Simulation summary

We ran WC on BaSrHf₂O₆ in Fm3̄m and found that its Voigt–Reuss–Hill shear modulus is 110.8 GPa, its aggregate Young's modulus Y (VRH) is 274.8 GPa, its stiffness matrix element C11 is 366.5 GPa, its stiffness matrix element C12 is 80.53 GPa and its stiffness matrix element C44 is 93.39 GPa. When InAlP₂ in P4̄m2 (+1% uniaxial deformation along [001], cell otherwise fixed) is calculated with PBEsol, the strain-induced change in total energy is 0.739 meV per atom and the uniaxial stress σ (positive in tension) is 1.068 GPa.